Calculated properties

r2SCAN+rVV10 run on methylated amorphous SiO2 (a model of SiOCH), with 2.8 Si-CH3 and 1.4 OH per nm², reaction O-H* + MoO2Cl2 → O-MoO2Cl* + HCl at a full inhibitor layer of butylphosphonic acid (bound by BuPO3H2 + OH* → PC4H10O3* + H2O; 0.7 per nm²), 1.45 nm² cell (remark: an unconfirmed saddle; one patch of a glass that a learned potential made; the slab may have a lower form) finished: Bader net atomic charge of the reacting O at the saddle point = -1.43 e, Bader net atomic charge of the reacting H at the saddle point = 0.50 e, Bader net atomic charge of the reacting Mo at the saddle point = 2.55 e, Bader net atomic charge of the reacting Cl at the saddle point = -0.51 e
r2SCAN+rVV10 run on NH2/NH-terminated amorphous Si3N4 (4.3 NH2/nm², 4.3 NH/nm²), reaction [CH3O3S]* + Ru(tmm)(CO)3 → [CH3O3S]Ru(tmm)(CO)2* + CO (Ru(tmm)(CO)3 = tricarbonyl(trimethylenemethane)ruthenium) at a full inhibitor layer of methanesulfonic acid (bound by MeSO3H + NH2* → CH3SO3* + NH3; 3.4 per nm²), less one molecule per cell,, supercell area of 1.16 nm² (remark: an unconfirmed saddle; one patch of a glass that a learned potential made; the slab has a lower form) finished: Bader net atomic charge of the reacting O at the saddle point = -1.40 e, Bader net atomic charge of the reacting Ru at the saddle point = 0.89 e, Bader net atomic charge of the reacting C at the saddle point = 1.13 e
r2SCAN+rVV10 run on amorphous Al2O3 with 7.2 OH/nm², reaction C2H5S2* + H* → ethanedithiol at a full inhibitor layer of 1,2-ethanedithiol (bound by ethanedithiol + OH* → C2H5S2* + H2O; 2.7 per nm²), supercell area of 1.11 nm² (remark: one patch of a glass that a learned potential made; the reference surface relaxed to a lower form; the slab has a lower form) finished: Bader net atomic charge of the reacting O at the saddle point = -1.59 e, Bader net atomic charge of the reacting H at the saddle point = 0.42 e
r2SCAN+rVV10 run on amorphous HfO2 with 6.7 OH per nm², reaction [C4H9O3P]H* + Hf(NEtMe)4 → [C4H9O3P]Hf(NEtMe)3* + HNEtMe (Hf(NEtMe)4 = tetrakis(ethylmethylamido)hafnium) at a full inhibitor layer of butylphosphonic acid (bound by BuPO3H2 + OH* → PC4H10O3* + H2O; 3.3 per nm²), less one molecule per cell,, 1.19 nm² cell (remark: an unconfirmed saddle; one patch of a glass that a learned potential made) finished: Bader net atomic charge of the reacting O at the saddle point = -1.50 e, Bader net atomic charge of the reacting H at the saddle point = 0.60 e, Bader net atomic charge of the reacting Hf at the saddle point = 2.41 e, Bader net atomic charge of the reacting N at the saddle point = -1.25 e
r2SCAN+rVV10 run on Cu2O(100) with bridging OH at an areal density of 5.6/nm², standing in for copper's native oxide, reaction [C5H7O2]* + Ru(tmm)(CO)3 → [C5H7O2]Ru(tmm)(CO)2* + CO (Ru(tmm)(CO)3 = tricarbonyl(trimethylenemethane)ruthenium) at a full inhibitor layer of acetylacetone (enol) (bound by Hacac + OH* → C5H7O2* + H2O; 2.8 per nm²), supercell area of 1.43 nm² (remark: an unconfirmed saddle) finished: Bader net atomic charge of the reacting O at the saddle point = -1.19 e, Bader net atomic charge of the reacting Ru at the saddle point = 0.91 e, Bader net atomic charge of the reacting C at the saddle point = 1.11 e
r2SCAN+rVV10 run on amorphous Ta2O5 with 4.7 OH per nm², reaction O-H* + HfCl4 → O-HfCl3* + HCl at a full inhibitor layer of bis(dimethylamino)dimethylsilane (bound by SiMe2(NMe2)2 + H* → SiC4H12N* + C2H7N; 3.1 per nm²), 1.27 nm² cell (remark: an unconfirmed saddle; one patch of a glass that a learned potential made; the slab has a lower form) finished: Bader net atomic charge of the reacting O at the saddle point = -1.29 e, Bader net atomic charge of the reacting H at the saddle point = 0.46 e, Bader net atomic charge of the reacting Hf at the saddle point = 2.51 e, Bader net atomic charge of the reacting Cl at the saddle point = -0.49 e